First-principles data

Calculations on trigonal TiSi2C3 (P3m1, no. 156) (+1.5% biaxial strain parallel to (0001)) with PET-OMat-S (machine-learned potential) yield an energy relative to the unstrained cell of 6.688 meV/atom and a mean in-plane stress, positive in tension of 6.065 GPa.

Calculations on trigonal InGaN2 (P3m1, no. 156) (-1% biaxial strain parallel to (0001)) with DFT-PBE yield an energy relative to the unstrained cell of 2.555 meV/atom and a mean in-plane stress, positive in tension of -2.902 GPa.

Calculations on hcp Zn (P63/mmc) (+1.2% uniaxial strain along [11-20]) with DFT-PBEsol (remark: doubtful: the k-mesh, or the interpolation on it, may be too coarse) yield an energy relative to the unstrained cell of 1.036 meV/atom and a uniaxial stress, positive in tension of 1.929 GPa.

Calculations on cubic elemental rubidium (Im-3m, no. 229) (-0.8% biaxial strain parallel to (001)) with SevenNet-0 (machine-learned potential) (remark: doubtful: the cell may not be fully relaxed) yield an energy relative to the unstrained cell of 0.000 meV/atom and a mean in-plane stress, positive in tension of 0.000 GPa.